Compound & Symmetry & Case & Functional & Remark & Result \\
\hline
β-Si₃N₄ & - & point defect Re_Si & DFT (r2SCAN) & the spin is unsure & local moment on the Re atom (charge +2, in its PAW sphere) 0.73 μB; local moment on the Re atom (charge +1, in its PAW sphere) 1.45 μB; local moment on the Re atom (charge 0, in its PAW sphere) 0.77 μB; local moment on the Re atom (charge -4, in its PAW sphere) 0.57 μB \\
β-Ga₂O₃ & No. 12 & point defect Re_Ga, Wyckoff position 4i, 6-fold coordinated by O, average bond length 2.00 Å & DFT (r2SCAN) & the spin is unsure & local moment on the Re atom (charge +1, in its PAW sphere) 2.53 μB \\